{"compound": "La₃Cu", "space_group": "Imm2", "method": "r2SCAN+SOC", "density of states within about 0.2 eV of the Fermi energy [states/eV per atom]": 1.072, "mean magnitude of the group velocity on the Fermi surface [10⁵ m/s]": 2.674}
{"compound": "Sc₄AsSe₄", "space_group": "I4/m", "method": "vdW-DF-cx", "density of states within about 0.2 eV of the Fermi energy [states/eV per atom]": 0.302}
{"compound": "Ca₃Mg₄", "space_group": "I4/mmm", "system": "(101) slab, thickness t = 11.1 Å", "method": "DFT-PBEsol", "remark": "doubtful", "density of states within about 0.2 eV of the Fermi energy [states/eV per atom]": 0.761}
{"compound": "Y₃PtAu₂In₃", "space_group": "P-62m", "method": "vdW-DF3-opt1", "density of states within about 0.2 eV of the Fermi energy [states/eV per atom]": 0.486}
{"compound": "Heusler HoAu₂In", "method": "HSEsol", "density of states within about 0.2 eV of the Fermi energy [states/eV per atom]": 1.276, "spin polarization near the Fermi level [%]": -69.11, "max. atomic spin moment ms [μB]": 3.355}
{"compound": "TiNb", "space_group": "P4/mmm", "system": "(110) surface, 9.7 Å film", "method": "vdW-DF-cx", "density of states within about 0.2 eV of the Fermi energy [states/eV per atom]": 1.565}
{"compound": "Cu₅Al", "system": "slab cut parallel to the (10-10) plane, thickness ≈ 8 Å, indexed as {11-20} in the underlying hexagonal cell, Ag substituted for the outermost Cu", "method": "DFT-r2SCAN", "density of states within about 0.2 eV of the Fermi energy [states/eV per atom]": 0.311}
{"compound": "Rb2TcCl2I4", "space_group": "C2/m", "system": "(110) surface, 6.1 Å film", "method": "DFT-r2SCAN", "density of states within about 0.2 eV of the Fermi energy [states/eV per atom]": 1.585}
{"compound": "VGeSb", "space_group": "P4/nmm", "system": "(100) slab, thickness t = 9.0 Å", "method": "DFT-PBEsol", "density of states within about 0.2 eV of the Fermi energy [states/eV per atom]": 0.645, "spin polarization near the Fermi level [%]": -8.43, "max. atomic spin moment ms [μB]": 1.270}
{"compound": "Mg₂RuIn", "space_group": "P6₃/mmc", "system": "(0001) slab, thickness t = 8.3 Å", "method": "rMS-RPBEl", "density of states within about 0.2 eV of the Fermi energy [states/eV per atom]": 0.607}
{"compound": "Y4Ru2Ag", "space_group": "R-3m", "system": "(10-11) surface, 8.2 Å film", "method": "vdW-DF3-opt2", "density of states within about 0.2 eV of the Fermi energy [states/eV per atom]": 0.819}
{"compound": "TiNiSi", "space_group": "P-62m", "system": "(10-10) slab, thickness t = 15.7 Å", "method": "HISS", "density of states within about 0.2 eV of the Fermi energy [states/eV per atom]": 0.344}
{"compound": "Mg₃Y₃AuCu₂", "space_group": "P-62m", "system": "(10-10) slab, thickness t = 6.4 Å", "method": "r2SCAN+SOC", "density of states within about 0.2 eV of the Fermi energy [states/eV per atom]": 0.945}
{"compound": "Mg₃Hf₂", "space_group": "R-3m", "method": "DFT (LDA)", "density of states within about 0.2 eV of the Fermi energy [states/eV per atom]": 0.575}
{"compound": "PdAu₄Ag₄", "space_group": "I4/mmm", "system": "(110) slab, thickness t = 12.2 Å", "method": "DFT-r2SCAN", "density of states within about 0.2 eV of the Fermi energy [states/eV per atom]": 0.250}
{"compound": "Hf₂WGa₂", "space_group": "P4/mbm", "system": "(100) slab, thickness t = 3.4 Å", "method": "v2-sregTM", "density of states within about 0.2 eV of the Fermi energy [states/eV per atom]": 1.127}
{"compound": "TiTaMo₄", "space_group": "Cmmm", "system": "(100) slab, thickness t = 8.9 Å", "method": "DFT-r2SCAN", "remark": "doubtful", "density of states within about 0.2 eV of the Fermi energy [states/eV per atom]": 0.788}
{"compound": "Y₂PtGa₂", "space_group": "C2/m", "system": "(010) slab, thickness t = 6.4 Å", "method": "DFT-PBEsol", "density of states within about 0.2 eV of the Fermi energy [states/eV per atom]": 0.922}
{"compound": "ScAgGa", "space_group": "P-62m", "system": "(10-10) slab, thickness t = 19.2 Å", "method": "r2SCAN+D3(BJ)", "remark": "doubtful", "density of states within about 0.2 eV of the Fermi energy [states/eV per atom]": 0.481}
{"compound": "GdSi", "space_group": "Pnma", "system": "(010) slab, thickness t = 7.7 Å", "method": "DFT-HSE06", "density of states within about 0.2 eV of the Fermi energy [states/eV per atom]": 0.283, "spin polarization near the Fermi level [%]": 61.91, "max. atomic spin moment ms [μB]": 7.312}
{"compound": "Sn₃TeSe₃", "space_group": "P2₁/m", "system": "(001) slab, thickness t = 11.6 Å", "method": "SOGGA", "remark": "doubtful", "density of states within about 0.2 eV of the Fermi energy [states/eV per atom]": 0.491}
{"compound": "B11 TiAg", "system": "(101) slab, thickness t = 10.8 Å", "method": "rMS-RPBEl", "remark": "doubtful", "density of states within about 0.2 eV of the Fermi energy [states/eV per atom]": 0.749}
{"compound": "Ti₂In₂N", "space_group": "R-3m", "system": "(11-20) slab, thickness t = 10.9 Å", "method": "DFT-r2SCAN", "density of states within about 0.2 eV of the Fermi energy [states/eV per atom]": 0.567}
{"compound": "LaRuSi₂", "space_group": "P2₁/m", "system": "(010) slab, thickness t = 10.2 Å", "method": "HISS+SOC", "density of states within about 0.2 eV of the Fermi energy [states/eV per atom]": 0.243}